Within DFT-HSE06, K on Bi's site in rhombohedral Bi2Se3 (R-3m) (remark: spin-orbit coupling matters here, and is left out; this method missed its lab check) is found to have a charge-state transition level (0/2-) referenced to the VBM of 0.22 eV and a charge-state transition level (0/2-) under the CBM of 0.61 eV. The reaction Si2H6(g) → SiH3* + SiH3* (dissociative adsorption) at the two atoms of one dimer (bare As and bare As) on clean InAs(001) with the β2(2×4) reconstruction (first-layer dimer, supercell area 2.96 nm²) was studied in transition-state theory on r²SCAN+rVV10 (remark: this method missed its lab check on barriers), where its log10 of the reaction rate per free site in s⁻¹ from the gas at 1 Torr and 400 °C equals -8.2, its log10 of the reaction rate per free site in s⁻¹ from the gas at 1 Torr and 550 °C equals -6.2, its log10 of the reaction rate per free site in s⁻¹ from the gas at 1 Torr and 700 °C equals -4.8, its log10 of the rate coefficient in s⁻¹ for crossing the barrier out of the adsorbed state at 400 °C equals -0.7, its log10 of the rate coefficient in s⁻¹ for crossing the barrier out of the adsorbed state at 550 °C equals 1.7 and its log10 of the rate coefficient in s⁻¹ for crossing the barrier out of the adsorbed state at 700 °C equals 3.3.